Calculated properties

Task: estimate the r2SCAN result for ordered Hg0.5Zn0.5O (No. 166).
Answer: density 9.20 g/cm³, energy above competing phases 58 meV/atom and cohesive energy 2.87 eV/atom

Q: What does r2SCAN give for Zr2MgN3 (No. 71) (spin-orbit: if heavy)?
A: The resistivity at 300 K of a square wire 8 nm wide in r2SCAN, with any correction for spin-orbit coupling is 32.4 μΩ cm.

Task: estimate the DD-RSH-CAM with spin-orbit coupling result for downeyite (SeO2).
Answer: calculated band gap 6.55 eV

Task: estimate the r²SCAN+rVV10 result for Ga2HgSi6S2 (No. 164).
Answer: bulk modulus 44 GPa

Task: estimate the Boltzmann equation in the hybrid HSE06 result for Ta2V4O9 (P-3c1) (temperature: 300) (remark: without scattering by spins).
Answer: mean lattice thermal conductivity at 300 K by the Boltzmann equation in HSE06 11.38 W/(m K), lattice thermal conductivity in its worst direction at 300 K by the Boltzmann equation in HSE06 10.00 W/(m K) and ratio of the best direction's lattice thermal conductivity to the worst's at 300 K by the Boltzmann equation in HSE06 1.21

Task: estimate the Eliashberg theory (on r²SCAN's linear response, with PBEsol's spin-orbit correction) result for ReZr8 (No. 12).
Answer: Sommerfeld coefficient γ in r2SCAN, with any correction for spin-orbit coupling 72.00 mJ/(mol K²), superconducting temperature by anisotropic Eliashberg theory in r2SCAN, with any correction for spin-orbit coupling 14.3 K, electron-phonon coupling λ 1.52, superconducting temperature by isotropic Eliashberg theory 14.0 K, spread of the superconducting gap over the Fermi surface in r2SCAN, with any correction for spin-orbit coupling 32 % and London penetration depth without defects in r2SCAN, with any correction for spin-orbit coupling 105 nm

Q: What does r2SCAN give for LuNaF4 (No. 62)?
A: The bulk modulus is 83 GPa.

Q: What does Boltzmann equation in r²SCAN give for GeO2 (C2/c) (temperature: 300)?
A: The mean width of the phonons, as a share of their frequency, in r2SCAN at 300 K is 8.8 %.

Q: What does r2SCAN give for Hf4N5 (No. 87)?
A: The volume is 12.6 Å³ per atom.

Task: estimate the r²SCAN0 result for CsAlO2 (Cmce).
Answer: static dielectric constant 7.3

Q: What does Boltzmann equation in r²SCAN give for Pt6AsS11 (P2/m) (remark: without scattering by electrons)?
A: The ratio of the lattice thermal conductivity in r2SCAN at 300 K in the best direction to that in the worst is 162.4, the lattice thermal conductivity in r2SCAN at 300 K in the worst direction is 0.53 W/(m K) and the mean lattice thermal conductivity at 300 K by the Boltzmann equation in r2SCAN is 43.91 W/(m K).

Q: What does r²SCAN+rVV10 give for a (11-28) slab of Zn2Ca4Te3 (No. 164)?
A: The surface energy is 0.69 J/m².